Calculated properties

## Ag<sub>3</sub>La<sub>3</sub>Sb<sub>4</sub> (space group I-43d)
r2SCAN+rVV10 results
heat of formation: -0.9 eV per atom

## FeB-type hafnium monosilicide
DFT-r2SCAN results
heat of formation: -0.9 eV per atom
lab value: formation enthalpy -34 kcal/mol, or -0.737 eV/atom (298 K, listed as formation energy)